Simulation summary

Formula, Symmetry, Case, Theory, Remark, Result
PdSe₂, P2₁/c, ε_biax = -2% in the (001) plane, rVV10, -, maximum distance from Pd to its first-shell neighbors 2.507 angstrom
AlBGa₂N₄, P4̄2m, -, SCAN+rVV10, -, electron effective mass m* 0.28 m₀
TaNi5, F-43m, -, HSE06, -, N(E) within ~0.2 eV of E_F 0.435 states/eV per atom; polycrystalline shear modulus in the Voigt-Reuss-Hill approximation 113.7 GPa; Young's modulus (Voigt–Reuss–Hill average) 294.4 GPa; C11 375.6 GPa; C12 171.1 GPa; C44 122.0 GPa
Cu₂Ir₂Pd, C2/m, -, r2SCAN, -, V/N 13 Å³ per atom
ZrNb2Si2C5, P3m1, -, LDA, -, N(E) within ~0.2 eV of E_F 0.344 states/eV per atom
AlCu₆Ir, P4/mmm, -, PBEsol, -, E_f 0.0 eV/atom
Mg₃O₄V, P2/c, ε_biax = -2.4% in the (100) plane, HSE06, without LO-TO splitting, ω_max(Γ) 624 cm^-1
Al₉CuMo₂, P312, -, r2SCAN+SOC, -, V/N 15 Å³ per atom
CaClO₂Sb, P2₁/m, ε_biax = +1% in the (001) plane, r2SCAN, -, V/N 19 Å³ per atom
C₃V₄, C2/m, -, PBEsol, -, bulk modulus B_0 252 GPa
AsLu₂O₂SbZn₂, P4mm, -, PBEsol, -, E_f -1.7 eV/atom
InN₂Sc, P3m1, -4.5% strain applied along the [11̄00] axis, HSE06, -, calculated electronic band gap 2.3 eV
AgCd₂GaO₄, Pmn2₁, -, PBEsol, -, bulk modulus B_0 99 GPa
Pb₃Si₅, R3m, -, PBEsol, -, bulk modulus B_0 54 GPa
NiSiTa, F4̄3m, ε_biax = -1% in the (001) plane, r2SCAN, -, V/N 15 Å³ per atom
CF₅NS₂, P1̄, under 4 GPa pressure, HSE06+D3(BJ), -, calculated direct band gap 4.484 eV
YZnP, P-6m2, on the lattice of YCuP, HSE06, -, N(E) within ~0.2 eV of E_F 0.106 states/eV per atom
AsLa₂O₂, I4/mmm, -, PBEsol, -, lowest zone-center optical phonon frequency (negative if imaginary) 78.85 cm^-1
CdHg₄Se₅, Imm2, -, PET-OMat-S (machine-learned potential), -, lowest zone-center optical phonon frequency (negative if imaginary) 21.22 cm^-1
BrClH₂O₂Pb₂, P3m1, -, OFR2, -, V/N 19 Å³ per atom
RhSbSe, P2₁3, -, PBEsol, -, E_f -0.6 eV/atom
CuTlGeS4, I-4, -, DD-RSH-CAM, -, calculated electronic band gap 1.8 eV
AgLaY₄, P4/mmm, -, r2SCAN, -, N(E) within ~0.2 eV of E_F 1.567 states/eV per atom; direction-averaged ω_p 3.289 eV; ab-plane unscreened plasma frequency 3.667 eV; c-axis unscreened plasma energy 2.358 eV; ⟨ρλ⟩ (orientational average) 14.05 10⁻¹⁶ Ω m²; ρλ perpendicular to the c-axis 11.92 10⁻¹⁶ Ω m²
Al₃In₂N₅, I4̄m2, cell parameters taken from In₂Ga₃N₅, r2SCAN0, -, calculated direct band gap 3.010 eV